Computed values

DFT (PBEsol) predicts that the band of the rock of NH2 bonded to Si (mixed with the motion of the slab's own bonds; Si-N stretch of NH2 bonded to Si; 4 modes per cell) at the reacting site after the step N-H* + HfCl4 → N-HfCl3* + HCl on α-cristobalite SiO2(101) with 4.9 NH2 per nm² (1.6 nm² cell) (remark: not checked against measurements; one of several forms of this termination; the product may have lower forms; rough, from few k-points) has an in-plane infrared intensity I_x + I_y per cell of 230 km/mol.